When a bismuth adatom on tungsten (100) is calculated with r2SCAN+rVV10 (remark: the slab's magnetism may be an artefact), the nearest W neighbor distance in the transition-state geometry of the most favorable hop is 2.81 Å, the Δz from the clean surface's topmost atom, at the saddle point of the hop with the lowest activation energy is 2.25 Å, the Bader charge at the saddle point for the most favorable hop is -0.31 e and the magnitude of the adatom's Hirshfeld spin moment at the transition state of the lowest-barrier hop is 0.01 μ_B.